| Formula | Functional | Electron effective mass [mₑ] |
|---|---|---|
| double perovskite Ba2MgWO6 | LDA | 1.00 |